Calculated properties

[r²SCAN] HgAs2S4 in P1 (remark: the crystal is unstable): −ΔE_rxn for O2 uptake = 3.77 eV per molecule
[r²SCAN] AcRhO3 in Pm-3m (remark: the crystal is unstable): −ΔE_rxn for O2 uptake = 3.42 eV per molecule